Simulation summary

Crystal  Space group  System  expt.  Functional  Remark  Result
CrRu3  P-6m2  -  -  DFT (PBEsol)  -  volume per atom 12.9 Å3/atom
Br1 Cl1 O2 Sc2  Pmm2  two-dimensional structure, 2 ML  -  HSE06+D3  -  effective mass of electrons 1.13 m_0
Se10 Sn4 Ti1  P-3m1  -  -  DFT-LDA  doubtful: it includes the strain energy of another functional's geometry  formation energy -0.47 eV/atom
Ru1 Ta3 W2(101) surface  P4/mmm  12.1 Å thick  -  HISS+SOC  -  work function Φ 3.85 eV
Bi2 O6 Se1  Ccce  -  -  HSE06 hybrid DFT  -  volume per atom 13.9 Å3/atom
Mn3Ni  P63/mmc  (10-10) surface, 12.8 Å film  -  vdW-DF2  -  work function Φ 5.10 eV
C2 La6 N1  C2/m  -  -  HSE06 hybrid DFT  -  DOS near EF (about ±0.2 eV) 0.703 states/eV per atom
YCrO4F  C2/m  S substituting for O (site 1 of 3), 1 in 16  -  r2SCAN+rVV10  -  energy of substitution 2.80 eV
Ca2SiO4  C2/c  (010) surface, 11.0 Å film  -  r2SCAN meta-GGA  -  E_vac − E_VBM 6.70 eV
Hg1 S6 Zn5  P3m1  Bi dopant on a S site (site 5 of 6), 1-in-24 replacement  -  BEEF-vdW  doubtful: it includes the strain energy of another functional's geometry  energy of substitution 3.47 eV
Cd4Sn3GeAs8  I-4m2  -  -  PET-OMAD-S (machine-learned potential)  -  compression modulus 55 GPa
berndtite (SnS2)  P-3m1  Be dopant on a Sn site, 1-in-9 replacement  SnS2 (P-3m1): band gap = 2.1 eV (n-type)  HSE06+D3(BJ)  doubtful: the cells may be in different spin or electronic states, so their differences needn't come from the stated change  theoretical largest gap near EF 1.301 eV